formula	case	functional	remark	result
pristine Si(100) in the p(2×2) asymmetric-dimer structure	band of the N-C stretch of CH2 bonded to C and N (mixed with the N-C stretch of CH3 bonded to N; the higher in wavenumber of 2 such; 2 modes per cell) at the reacting site after the step Hf(NEtMe)4 → Hf(NEtMe)3* + NEtMe*, 1.2 nm² per periodic cell	r²SCAN+rVV10	the product may have lower forms	harmonic band position averaged over modes with intensities as weights 1187 cm-1; harmonic frequency ω of the deuterated analog (D for H) 1181 cm-1
OH-terminated α-cristobalite SiO<sub>2</sub>(101) with 4.9 single Si-OH groups per nm²	gain peak (mostly the bend of OH bonded to Si) in the infrared difference spectrum (after less before, reacting groups only, field normal to the surface, 20 cm-1 line width) of the step O-H* + SiMe2(NMe2)2 → O-SiMe(NMe2)2* + CH4, 1.6 nm² per periodic cell	r²SCAN+rVV10	such values missed their lab check in r2SCAN+rVV10; the product may have lower forms	wave number (harmonic) 1229 cm-1